DFT results

Within DFT (PBEsol), Pd3AuSn2Sb6(0001) (R-3) (7.5 Å slab) is found to have a surface formation energy of 1.00 J/m^2.
Within r2SCAN meta-GGA, In3Ga2PSb4(100) (Imm2) (6.6 Å slab) is found to have an E_vac − E_CBM of 4.52 eV.
Y2NBi(100) (P4/nmm) (4.5 Å slab) was studied in r²SCAN+rVV10, where its surface formation energy equals 1.11 J/m^2.
TaMoW2Se8 (Pmm2) was studied in GFN1-xTB (tight binding), where its B_0 equals 53 GPa.
A neutral Zn-on-La antisite (site 1 of 2) in LaZnAl (Imm2) (24-atom cell) was studied in HSE12 (remark: doubtful: the average over energy may be far from the value at the Fermi level itself, and can even change the other way), where its DOS near E_F (about ±0.4 eV) equals 0.331 states/eV per atom.
Within AM05, Ti4Nb3Pt2(0001) (P-3m1) (8.4 Å slab) is found to have an E_vac − E_F of 2.94 eV.
TiV2(10-10) (P63/mmc) (4.3 Å slab) was studied in HSE06 hybrid DFT (remark: doubtful: it includes the strain energy of another functional's geometry), where its surface formation energy equals 2.14 J/m^2.
Within PBEsol+DMFT, magnesium-site manganese (site 1 of 3) in beta-magnesium orthosilicate (1 out of 8) is found to have a maximum long-time d-shell magnetic moment in the paramagnetic phase of 4.831 μB and a largest instantaneous d-electron local moment of 4.847 μB.
Within r²SCAN+D4, Na2HSI (P-1) is found to have a theoretical largest eigenvalue gap in the neighborhood of the Fermi level of 4.163 eV and a theoretical occupied-unoccupied gap of 4.163 eV.
Mn9Si2Ge (P-3m1) was studied in PET-OMat-S (machine-learned potential), where its cell volume per atom equals 11.9 A^3/atom.
Within HSE06 hybrid DFT, InGaAl3Sb5(010) (Cm) (8.8 Å slab) is found to have an E_vac − E_CBM of 3.83 eV.
Within HSE06 hybrid DFT, the (110) surface of RuPtZnAl (F-43m) (12.7 Å film) (remark: doubtful: it includes the strain energy of another functional's geometry) is found to have a surface formation energy of 2.13 J/m^2.
Within r2SCAN meta-GGA, a neutral nickel vacancy in NiCu3 (I4/mmm) (32-atom supercell) is found to have a mean outward relaxation of the nearest neighbours around the defect of -0.018 Å and a largest host-atom relaxation distance of 0.022 Å.
Within HSE06 hybrid DFT, SrZn2In(11-20) (R3m) (4.4 Å slab) is found to have a DOS near E_F (about ±0.2 eV) of 0.750 states/eV per atom.
Manganese-site rhenium in Mn2AlB2 (manganese aluminum boride) (P4/mbm) (1 out of 12) was studied in PET-OMat-S (machine-learned potential), where its energy of substitution equals 0.69 eV.
La2Y2Zn3Ga (R3m) was studied in r²SCAN-L (remark: doubtful: it includes the strain energy of another functional's geometry), where its La4Zn3Ga–Y4Zn3Ga mixing energy (R-3m endmembers as reference) equals 20.97 meV atom⁻¹.
The (100) surface of Ta4Ga2N (Pbam) (10.8 Å film) was studied in HSE06 hybrid DFT (remark: doubtful: it includes the strain energy of another functional's geometry), where its surface formation energy equals 2.84 J/m^2.
ZrTi2Nb6 (C2/m) was studied in r²SCAN+SOC, where its cell volume per atom equals 18.3 A^3/atom.
Within r2SCAN meta-GGA, HfRhGe(10-10) (P-62m) (11.3 Å slab) is found to have a surface formation energy of 2.38 J/m^2.
PuIn (P4/mmm) was studied in HSE06 hybrid DFT, where its theoretical energy band gap equals 0.00 eV.
CsRbPdS2 (Imm2) was studied in r2SCAN meta-GGA, where its hole effective mass (harmonic mean over directions) equals 1.298 m0.
Within optB88-vdW, a neutral carbon vacancy in Y8CN3 (R-3m) (relative to the pure elements, supercell of 48 atoms) (remark: doubtful: it includes the strain energy of another functional's geometry) is found to have a defect formation enthalpy ΔH_f of 2.28 eV.
NbVMn2 (P4/mmm) was studied in DFT (PBEsol), where its lattice parameter along the a axis equals 2.933 Å, its length of lattice vector c equals 5.892 Å, its crystallographic density D_x equals 8.311 g/cm^3, its average nearest-neighbour interatomic distance equals 2.520 Å and its shortest nearest-neighbor distance equals 2.495 Å.
Ta substituting for Ti in TiNb6Ga (Amm2) (1 in 4) was studied in r²SCAN+SOC (remark: doubtful: it includes the strain energy of another functional's geometry), where its energy of substitution equals 0.16 eV.